Simulation summary

formula, space group, functional, result
Fr3KCl4, Cmmm, r²SCAN+rVV10, mean Bader charge (Fr) 0.86 e; mean Bader charge (K) 0.87 e; mean Bader charge (Cl) -0.86 e
Mg8Ir2In, C2/m, r2SCAN meta-GGA, mean Bader charge (Mg) 1.42 e; mean Bader charge (Ir) -4.38 e; mean Bader charge (In) -2.58 e